Simulation summary

Q: What does LDA give for Pt5S7Se3 (space group P3m1) (P3m1 order with 30% unlike pairs)?
A: The density of states within about 0.4 eV of the Fermi energy is 0.185 states/eV per atom.

Q: What does PBEsol give for WNb2Mo3Co7 (space group R3m)?
A: The density of states within about 0.4 eV of the Fermi energy is 1.175 states/eV per atom, the degree of spin polarisation around E<sub>F</sub> is -5.92 % and the largest single-site spin moment (m<sub>max</sub>) is 0.977 μB.

Q: What does LDA give for RuTaO<sub>4</sub> (space group P2<sub>1</sub>/c) (remark: doubtful)?
A: The density of states within about 0.4 eV of the Fermi energy is 0.583 states/eV per atom.

Task: estimate the r2SCAN+rVV10 result for GeBiGa<sub>3</sub>Te<sub>7</sub> (space group P3m1) (-0.75% (0001) biaxial strain) (remark: doubtful: the average over energy may be far from the value at the Fermi level itself, and can even change the other way).
Answer: density of states within about 0.4 eV of the Fermi energy 0.288 states/eV per atom

Q: What does PBEsol give for In<sub>5</sub>Ag<sub>7</sub> (space group Imm2) (uniaxial strain ∥ [100]: +2.4%, transverse dimensions constant)?
A: The density of states within about 0.4 eV of the Fermi energy is 0.269 states/eV per atom and the uniaxial stress (tension positive) is 2.328 GPa.

Task: estimate the PW91 result for Ta4CN (space group P312).
Answer: density of states within about 0.4 eV of the Fermi energy 0.322 states/eV per atom

Task: estimate the r2SCAN result for NbTi<sub>2</sub>HfSi<sub>8</sub> (space group Amm2).
Answer: density of states within about 0.4 eV of the Fermi energy 0.307 states/eV per atom

Q: What does LDA give for Sn<sub>2</sub>Si<sub>4</sub>C<sub>5</sub>Ge (space group Pm) ([100] axis strained uniaxially by +1.2%)?
A: The density of states within about 0.4 eV of the Fermi energy is 0.098 states/eV per atom.

Q: What does PBE give for FeCo2Pt (space group Cm) (-0.75% uniaxial strain along [001])?
A: The density of states within about 0.4 eV of the Fermi energy is 1.099 states/eV per atom, the degree of spin polarisation around E<sub>F</sub> is -56.57 %, the largest single-site spin moment (m<sub>max</sub>) is 2.806 μB, the strain energy per atom is 0.718 meV atom⁻¹ and the uniaxial stress (tension positive) is -2.263 GPa.

Q: What does SCAN give for ordered W<sub>0.5</sub>Mo<sub>0.5</sub>N (space group P-3m1)?
A: The density of states within about 0.4 eV of the Fermi energy is 0.334 states/eV per atom.

Q: What does PBE give for manganese disulfide (space group Fd-3m) ([111] axis strained uniaxially by +0.75%)?
A: The density of states within about 0.4 eV of the Fermi energy is 0.348 states/eV per atom, the degree of spin polarisation around E<sub>F</sub> is -12.73 % and the largest single-site spin moment (m<sub>max</sub>) is 2.774 μB.
Experiment gives unstrained MnS2 (pyrite, Pa-3) an ordered moment of 5 μB (for Mn).

Task: estimate the MS2 result for InB<sub>5</sub>P<sub>2</sub>Sb<sub>4</sub> (space group P3m1).
Answer: density of states within about 0.4 eV of the Fermi energy 0.068 states/eV per atom